First-principles data

Compound	Symmetry	Method	Net magnetic moment [μB per atom]
TcMn3Sb2	P-4m2	DFT-r2SCAN	0.72
strontium nickel gallium oxide Sr₆Ni₄Ga₂O₁₇	P6̄	r2SCAN+U	0.00
ZnBa₂Ge₂S₇	P4̄2₁m	DFT-r2SCAN	0.00
MgZr	P-3m1	DFT-r2SCAN	0.00
LaThNi₄ intermetallic	F4̄3m	DFT-r2SCAN	0.00
Pb₂BO₃I	P321	HSE06+D3	0.00
palladium lead hydride Pd₃PbH	Pm3̄m	r2SCAN+rVV10	0.00
strontium ruthenium carbide SrRu₂C₂	Fddd	DFT-r2SCAN	0.00